monoclinic Rb2YScSe4 (P2/m, no. 10) by r2SCANh → calculated bandgap 2.56 eV